Simulation summary

According to LAK on r2SCAN geometries, a Ga atom (bonded to 5 O at 1.84 to 2.10 Å) in amorphous In-Ga-O with In:Ga = 1:2 (sample 1, generated by quenching, no defect introduced) (remark: such values missed their lab check; a learned potential made the glass) has a ⁷¹Ga NMR quadrupolar coupling parameter C_Q of -13.8 MHz. According to B3LYP-D4/C-PCM, the eighth transition state in the aqueous cleavage of the Si-N bond of Si(NH2)2F-NHSiH3 (a cluster model of silicon nitride) by H2O2 (keeping its O-O bond) (3 further explicit waters, etchant at 1 mol/L, associative path; at this point: Si-N breaks) has a silicon–nitrogen separation along the bond to the leaving group of 2.949 Å and a magnitude of the imaginary wavenumber of 40 cm⁻¹. At the HSE06 hybrid DFT level, interstitial C next to interstitial F in 4H-SiC (P63mc) (4H polytype, charge -2, spin 1/2, about Cs symmetry, nucleus: Si with 4 C at 1.80 to 1.93 Å and 1 F at 1.91 Å, 1.8 Å from the atom with the most spin, mean of 2 alike) (remark: the isotropic part lacks core polarization) shows an isotropic ²⁹Si hyperfine parameter A_iso of -29.2 MHz and an A_dip(²⁹Si) (A∥ = A_iso + 2A_dip) of -3.75 MHz. According to rev-vdW-DF2, the band of the O-H stretch of OH bonded to three Y (6 modes per cell) on hydroxylated (111) surface of bixbyite Y2O3 with a bridging OH density of 3.1 nm⁻² (1.9 nm² supercell) has an average length of the stretching bonds of 0.971 Å. According to r2SCAN meta-GGA, a Ga atom (neighbours O at 1.86, 1.89, 1.93, 1.96 and 2.00 Å; nearest metal Ga at 2.86 Å; 3.91 Å from the defect) at interstitial H (charge +1; as a hydroxyl; nearest metals Ga at 2.2 Å, Ga at 2.3 Å, Ga at 2.6 Å, Ga at 2.9 Å and Ga at 2.9 Å) in amorphous form of Ga2O3 (remark: such values missed their lab check; a learned potential made the glass; includes a lasting rearrangement of the glass) has a ⁷¹Ga NMR quadrupolar coupling parameter C_Q of -20.7 MHz and an EFG asymmetry parameter η of 0.76. At the ωB97X-D3(BJ) level, gaseous Ti(NEtMe)2 (name: bis(ethylmethylamido)titanium) shows a zero-point energy of 5.995 eV. At the LAK on r2SCAN geometries level, a Zn atom (bonded to 4 O; 3.11 Å from the defect) at interstitial H (charge -1; as H on metal; nearest metals Zn at 1.7 Å, Zn at 1.8 Å, Ga at 2.5 Å, Zn at 3.1 Å and Ga at 3.3 Å) in amorphous Ga-Zn-O with Ga:Zn = 1:1 (remark: such values missed their lab check; a learned potential made the glass; usually not the lowest form at this charge) shows a C_Q (e²qQ/h) of ⁶⁷Zn of 13.0 MHz. According to HSE06 on r2SCAN geometries, an O atom (of a hydroxyl; neighbours Ga at 1.88 Å (which has 4 O), Zn at 1.99 Å (3 O); H at 0.983 Å; 0.98 Å from the defect) at an O vacancy holding two H (charge +2; as one H on metal and a hydroxyl; the missing O was bonded to 2 In and 2 Zn; nearest metals Zn at 1.8 Å, In at 2.1 Å, In at 2.4 Å, Zn at 3.0 Å and Ga at 3.4 Å) in amorphous In-Ga-Zn oxide (In:Ga:Zn = 1:1:2) (remark: such values missed their lab check; a learned potential made the glass; the sign means little, as η is near 1) has an electric quadrupole coupling constant C_Q of the O-17 nucleus of 5.62 MHz and an EFG asymmetry parameter η of 0.86. At the ωB97X-D3(BJ) level, gaseous IrCp(CO)(NCMe)⁺ (doublet, cation of: (acetonitrile)(carbonyl)(cyclopentadienyl)iridium) shows a zero-point energy of 3.854 eV. According to r2SCAN+rVV10, a C atom (bonded to 2 H, N and C) of intact adsorbed BuNH2 on (2×2)-O/Ru(0001) (0.25 ML, hcp hollow) (surface concentration Γ = 0.99 nm⁻²) has a d_min(C–H) of 1.09 Å, a C-H bond length (max) of 1.10 Å, a bond length d(C-N) of 1.49 Å, an interatomic distance between bonded C atoms of 1.51 Å and a perpendicular height above the outermost heavy atom of the adsorbate-free substrate of 2.0 Å. According to HSE06 hybrid DFT, O vacancy with added H near the amorphous HfO2/amorphous In2O3 interface (at a depth of 0.6 Å in amorphous In2O3 from interface 1) (remark: one site in one model; the passivant doesn't stay bonded at the defect) has a total spin magnetization in charge state +2 of 1 μ_B, a shortest bond length of the H atom, to O, charge state +2 of 0.984 Å, a q_IAO(H), charge state +2 of 0.38 e and a Hirshfeld spin population of the most spin-polarized atom, In, charge state +2 of 0.27 μ_B. According to rev-vdW-DF2, an ordered monolayer of the thiol C8H18S (R-SH → RS* + H*, R = octyl, H* on a surface anion) on bare GaN(10-10) (4.06 molecules per nm², 2 per cell) (remark: not checked against measurements) has an energy of reaction per attached molecule starting from the unfunctionalised substrate and the gas (negative if downhill) of -3.30 eV and a grafting energy per unit area from the vapour onto the ungrafted surface (negative = favourable) of -13.4 eV/nm². According to ωB97X-D3(BJ), the gas-phase abstraction reaction of Cl atoms with SiH2Cl2 to give SiHCl2 and HCl has a length of the newly formed Cl–H bond in the second product of 1.28 Å, a MBO of the newly formed Cl–H bond in product 2 of 0.99 and a q(Cl) (Hirshfeld, second product) of -0.13 e. According to ωB97M-V/SMD//B3LYP-D4, the first transition state in the aqueous cleavage of the B-O bond of B(OH)2-OSi(OH)3 (a cluster model of borosilicate glass) by H3PO4 (2 further explicit waters, etchant at 1 mol/L, associative path; at this point: B-O forms) has a Wiberg bond index (WBI) for the B-O bond to the departing group of 0.86, an IAO partial charge of the central B of 0.92 e, a net atomic charge of the leaving O from IAO population analysis of -0.89 e and a forming-bond B–O Wiberg index of 0.31. At the r2SCAN+rVV10 level, Pca2₁ ZrO2 with an uncompensated oxygen-vacancy concentration of 3.12% of the O sublattice (epitaxial (001) film, -2% in-plane biaxial strain, Zr32O62 supercell, single domain, 1 = long axis, 3 = direction of P with fluorite as reference) shows a clamped-ion e33 of 0.71 C/m², an internal-strain term of e33 of -2.14 C/m² and a C33 (clamped-ion) of 419 GPa. At the HSE06-D3(BJ)//r2SCAN+rVV10 level, the reaction O-SiMe3* + Hf(NEtMe)4 → O-Hf(NEtMe)3* + SiMe3(NEtMe) (inhibitor's displacement; following O-H* + SiMe3(NMe2) → O-SiMe3* + HNMe2; the grafted Si is bonded to one O of the surface) on hydroxylated (101) surface of α-cristobalite SiO2, 4.9 OH nm⁻², all single silanols (surface cell area 1.63 nm²) (remark: not checked against measurements; a higher saddle may lie on the way; other bonds change too) shows a reverse activation barrier measured from the adsorbed final state of 2.14 eV. At the rev-vdW-DF2 level, the band of the bend of SiH bonded to three Si (mixed with the bend of H bonded to Ge and Si; 2 modes per cell) at the reacting site after the step GeH3* → GeH* + H2(g) (at two bonded surface atoms (Si-GeH3 and Si-H)) on Si(110) surface with all other sites capped by H (1.3 nm² supercell) (remark: the product may have lower forms) shows an intensity-weighted centroid of the harmonic frequencies of 602 cm⁻¹. At the scalar-relativistic r2SCAN level, a free pair of neutral magnesium and yttrium atoms (lowest state found, φ defined by V(r) = (Z_1Z_2e²/4πε_0r)φ(r)) (remark: not checked against measurements) shows a Coulomb screening factor for atoms 0.2 Å apart of 0.263, a Coulomb screening factor for atoms 0.25 Å apart of 0.204, a Coulomb screening factor for atoms 0.3 Å apart of 0.160, a Coulomb screening factor for atoms 0.35 Å apart of 0.128, a Coulomb screening factor for atoms 0.4 Å apart of 0.104 and a Coulomb screening factor for atoms 0.45 Å apart of 0.0866. At the PBEsol + Boltzmann transport level, clean, flat fcc Ir(110) surface (surface cell area 125 Å²) (remark: the same calculation in r2SCAN missed its lab check) shows a diffuse scattering fraction 1 - p (0 for specular scattering) of 0.488, a ⟨Δρ·d⟩ per surface, average over current directions, thick film of 3.39 μΩ cm nm, a Δρ·d per surface, thick-film limit, I ∥ [1-10] of 2.45 μΩ cm nm, a Δρ·d per surface, thick-film limit, I ∥ [001] of 4.34 μΩ cm nm, an unrelaxed 1 − p, with p the Fuchs specularity parameter (0 for specular reflection) of 0.460 and a thickness-normalised excess resistivity Δρ·d for one surface of a thick film, 100% diffuse scattering of 6.94 μΩ cm nm. At the rev-vdW-DF2 level, Ti(HBr)(NH2)Br3 adsorbed on the N/Ti-terminated TiN(100) surface (remark: a bond is so stretched that an adsorbate may be little more than its pieces; some starts fell apart, so it may be short-lived) shows a net adsorbate charge (Bader partitioning of the electron density) of -0.75 e, a ΔWF on adsorption, 1.07 nm² per adsorbate of 0.59 eV and a harmonic ν_max of the adsorbate of 3440 cm⁻¹. According to HSE06 hybrid DFT, a substitutional Ru impurity at the La site (Ru_La) in hexagonal La2O3 has a Ru–O nearest-neighbour bond length for charge +5 of 1.88 Å, a Ru off-site displacement, q = +5 of 0.55 Å, a Ru–O nearest-neighbour bond length for charge +3 of 1.75 Å, a Ru off-site displacement, q = +3 of 0.47 Å, a Ru–O nearest-neighbour bond length for charge +2 of 1.99 Å and a Ru off-site displacement, q = +2 of 0.26 Å. According to r2SCAN with HSE06 band edges, Zn in an interstitial position (Zn_i) in YAG (Y3Al5O12) (remark: a lower state may be missing; a charge may not be stable) has a 0–0 transition energy for hole capture starting from charge state +1 of 5.33 eV, a reorganisation energy λ for hole capture by a centre of charge +1 of 1.60 eV, a mean phonon energy ħω for hole capture at q = +1 of 68 meV, a lower bound on the HR factor for hole capture at charge +1 of 23.6, a classical activation barrier to radiationless hole capture at a centre of charge +1 of 2.17 eV and an emission FWHM at room temperature for hole capture in charge state +1 of 0.83 eV. According to ωB97M-V//ωB97X-D3(BJ), dissociative ionization of gas-phase SiFBr by electron impact to give SiF⁺ + Br + 2e⁻ (remark: not checked against measurements) has a 0 K thermochemical threshold energy of 11.09 eV. According to optB88-vdW//rev-vdW-DF2, the reaction Rh(CO)4* → Rh(CO)3* + CO* on Rh(111) precovered with 4.0 O per nm² (1.01 nm² cell) (remark: the same calculation in rev-vdW-DF2 missed its lab check on clean surfaces' barriers; the layer rearranges into a higher form than its reference, and a lower one may exist; the search may have missed a lower arrangement of the layer) has an activation energy of the reverse reaction from the separately adsorbed products of 0.54 eV.